RPBE predicts that molybdenum diffusion along the (112̄2)[11̄00] symmetric tilt grain boundary in hexagonal close-packed ruthenium (remark: the same calculation in r2SCAN missed its lab check) has an Em(Mo_Ru–V_Ru) along [11̄00] of 1.90 eV and an Em(Mo_Ru–V_Ru) along [112̄3̄] of 1.25 eV.